First-principles data

Ag2CdGeS4 (Pna21)
functional: r2SCAN+rVV10
formation energy: -0.43 eV/atom